DFT results

r2SCAN+rVV10 run on 3R-MoSeS (R3m), neutral Mo vacancy, Mo-rich finished: energy of formation with atoms fixed at their unrelaxed positions = 6.80 eV, change in net magnetic moment = 0.0 Bohr magnetons
r²SCAN run on AgGeTaO5 (C2/c), (110) surface, ending in O over AgGe finished: O surface-atom displacement along the outward normal, referenced to the slab center = -0.12 angstrom
r2SCAN+rVV10 run on Mo(S1−xSex)2 (x = 0.757) (R3m, rhombohedral), randomly substituted solid solution finished: ΔH_mix = 1.3 meV/atom, mixing enthalpy interaction parameter = 0.011 eV per shared site, mass density = 6.38 g cm⁻³, V/V_Vegard − 1 = 0.4 %
r²SCAN run on cubic Y2O3 (Ia-3, cubic), Ge dopant on an Y site next to a Ca dopant on an Y site (Ge_Y–Ca_Y) finished: association energy (positive means attraction) for Ca_Y^-1 + Ge_Y^+1 ⇌ (Ca_Y-Ge_Y)^0 = 0.41 eV, association energy (positive means attraction) for Ca_Y^-1 + Ge_Y^-1 ⇌ (Ca_Y-Ge_Y)^-2 = -0.17 eV
r²SCAN run on La5Ru19P12 (P-62m, hexagonal), (10-10) face, half a layer of Ru termination above LaRu3P2 finished: work function φ = 3.7 eV
r²SCAN run on orthorhombic AgInS2, (100) face, AgInS2 termination above AgInS2 and AgInS2 finished: specific surface energy = 0.4 J m⁻²
r²SCAN run on GaP1−xNx (x = 0.067) (P63mc, hexagonal), randomly substituted solid solution finished: ΔH_f = -0.5 eV atom⁻¹
r2SCAN+rVV10 run on C14H18Cu2N2O14 (P-1, triclinic), (010) face, H (out of HO) termination above CH (out of CuCHO), 2 H, C, HO2N, 2 H, ON (out of HO2N), C, half a layer of H and CuCHO, from the bulk band edges finished: ionization energy = 5.4 eV